La2NiZrS5 (Cmc2_1) by r2SCAN meta-GGA => ΔHf -2.00 eV atom⁻¹
BaPtIn4 (Pmma) by r2SCAN meta-GGA => unscreened intraband plasma energy 3.69 eV, minimum Drude plasma frequency over polarization directions 3.47 eV, lowest bulk plasmon energy 11.08 eV, −ε1/ε2 at 633 nm 0.23, solar absorptance at zero transmittance 37 %, light transmittance τv of a 10 nm layer 19 %
CsPrMo2O8 (Pccm) by r2SCAN meta-GGA (remark: elastically unstable) => mass per unit volume 4.77 g/cm³
Mg4Ag5Ga2 (C2/m) by r2SCAN meta-GGA => Ag–Ga nearest-neighbor distance 2.70 Å, Mg–Ag nearest-neighbor distance 2.80 Å
ErAcO3 (Pnma) by r2SCAN meta-GGA => energy separation between the two highest valence bands 0.00 eV
Ag2AlSn (P4/mmm) by r2SCAN meta-GGA => Ag–Al nearest-neighbor distance 2.77 Å, dNN(Sn–Sn) 3.00 Å
KAgPuSeS2 (P2_1/m) by r2SCAN+rVV10 => absolute local spin moment on Pu including SOC 3.95 μB, net spin magnetic moment including spin–orbit interaction 3.91 μB per formula unit
LaIn3Se6 (P2_1/m) by r2SCAN+rVV10 => bulk modulus 60 GPa
ordered SrMg0.5Zn1.5Pd2 (P-4m2) by r2SCAN meta-GGA => stiffness matrix element C11 108 GPa, stiffness matrix element C12 47.5 GPa, stiffness matrix element C13 67.9 GPa, stiffness matrix element C33 106 GPa, stiffness matrix element C44 27.8 GPa, stiffness matrix element C66 26.2 GPa
CrPt12Al3 (P4/mmm) by r2SCAN meta-GGA => 3d orbital population per Cr atom (occupied states) 4.9, DOS-weighted average of E − EF over occupied Cr 3d states -2.00 eV, 5d orbital population per Pt atom (occupied states) 8.9, DOS-weighted average of E − EF over occupied Pt 5d states -3.66 eV, 3p orbital population per Al atom (occupied states) 2.1, DOS-weighted average of E − EF over occupied Al 3p states -5.09 eV
Ca3Al3N5 (P-1) by r2SCAN meta-GGA => bulk modulus 123 GPa
BaNpO4(OH)·H2O (P-1) by r2SCAN meta-GGA => mh* (18° from a) 2.9 m_e, effective mass of holes at an angle of 12° to [01−1] 6.7 m_e, effective mass of holes at an angle of 20° to [011] 8.2 m_e
Sr2AuGa3Sn4 (P-4m2) by r2SCAN meta-GGA => absorption cross section per unit volume of a small sphere in water from 400 to 700 nm 12 μm²/μm³, absorption cross section per unit volume of a small sphere in water from 700 to 1350 nm 4.3 μm²/μm³
Sr2USe4 (Pbam) by HSE06 hybrid DFT => calculated Eg (direct) 2.57 eV
Ca(OTf)2 (R-3) by r2SCAN+rVV10 => average net Bader charge per Ca atom 1.70 e, average net Bader charge per C atom 1.90 e, average net Bader charge per S atom 3.47 e, average net Bader charge per O atom -1.41 e, average net Bader charge per F atom -0.66 e
SrMnHf2N4 (Cmcm) by HSE06 hybrid DFT => calculated bandgap 0.50 eV
SrGa2Ge (Pnma) by r2SCAN meta-GGA => principal component of the electric field gradient at the strontium site -1.56 ×10²¹ V/m², strontium electric field gradient (EFG) asymmetry parameter 0.91, Sr NQCC (absolute value) 11.5 MHz, highest ν_NQR(Sr) 1.79 MHz, principal component of the electric field gradient at the germanium site 5.86 ×10²¹ V/m², germanium electric field gradient (EFG) asymmetry parameter 0.23
Ta5Al4 (P6_3/mcm) by r2SCAN meta-GGA => mean atoms-in-molecules (AIM) basin volume for Ta 19.2 Å³, mean atoms-in-molecules (AIM) basin volume for Al 13.4 Å³
Ni2TiIn (P4/mmm) by r2SCAN meta-GGA => mean atoms-in-molecules (AIM) basin volume for Ni 14.9 Å³, mean atoms-in-molecules (AIM) basin volume for Ti 9.5 Å³, mean atoms-in-molecules (AIM) basin volume for In 17.9 Å³
dipotassium hexaiodorhenate (P2_1/c) by r2SCAN+rVV10 => absolute local spin moment on Re including SOC 2.06 μB
wurtzite-derived manganese germanium nitride by r2SCAN meta-GGA => DOS effective mass md* of the conduction band 0.31 m_e, 300 K effective density of conduction-band states NC 4.4e+18 cm^-3, E(next same-spin CB) − E(lowest CB) 1.13 eV, mh 1.7 m_e, valence band DOS mass 3.0 m_e, valence-band effective DOS at room temperature 1.3e+20 cm^-3
TaNbZn (Cmmm) by r2SCAN meta-GGA => average net Bader charge per Ta atom 0.19 e, average net Bader charge per Nb atom 0.48 e, average net Bader charge per Zn atom -0.66 e
Gd(OH)Se (P2_1/m) by r2SCAN meta-GGA => hole effective mass along the b axis 0.43 m_e, hole effective mass along [100] 1.2 m_e, effective hole mass along the ab-plane normal 20 m_e
Fe2Pd8Bi (C2/m) by r2SCAN meta-GGA => ρλ figure of merit along the worst transport axis 21.4 ×10⁻¹⁶ Ω m², spin polarization of the current 41 %
C14H30CuN8O2S2 (P-1) by r2SCAN+rVV10 => E_hull 180 meV/atom, cohesive energy 4.25 eV atom⁻¹, mass per unit volume 1.59 g/cm³
Zn2NiPaO6 (C2/c) by r2SCAN+U => principal component of the electric field gradient at the zinc site -1.85 ×10²¹ V/m², zinc electric field gradient (EFG) asymmetry parameter 0.76, Zn NQCC (absolute value) 5.46 MHz, highest ν_NQR(Zn) 1.50 MHz, principal component of the electric field gradient at the nickel site 4.65 ×10²¹ V/m², nickel electric field gradient (EFG) asymmetry parameter 0.09
ZrWFe4 (F-43m) by r2SCAN meta-GGA => bare plasma frequency ωpl 3.62 eV, rms electron group velocity at EF 2.73 ×10⁵ m/s, ρλ 11.0 ×10⁻¹⁶ Ω m², spin polarization of the current 5 %
C4H14CdCl2N2O5S (P21) by r2SCAN+rVV10 => stiffness matrix element C46 -0.6 GPa
BaMgSn2 (Pnma) by r2SCAN meta-GGA => 5p orbital population per Ba atom (occupied states) 6.0, DOS-weighted average of E − EF over occupied Ba 5p states -14.27 eV, 5s orbital population per Sn atom (occupied states) 1.6, DOS-weighted average of E − EF over occupied Sn 5s states -7.62 eV, 5p orbital population per Sn atom (occupied states) 3.5, DOS-weighted average of E − EF over occupied Sn 5p states -2.47 eV
Sr2Pd4Ga3Ge (P-4m2) by r2SCAN meta-GGA => absorptive part of the interband relative permittivity at 3 eV 5.1, absorptive part of the interband relative permittivity at 5 eV 5.2
WCoNi4 (C2/m) by r2SCAN + SOC => MAE per unit volume 1.04 MJ/m³, magnetocrystalline anisotropy energy 0.44 meV per magnetic atom, magnetocrystalline anisotropy field μ₀H_A 4.9 T, magnetic hardness parameter √(K/(μ₀M_s²)) 2.15, theoretical maximum energy product 56 kJ/m³, spin magnetisation 0.53 T
Pd2AuBi2 (C2/m) by r2SCAN meta-GGA => calculated bandgap 0.00 eV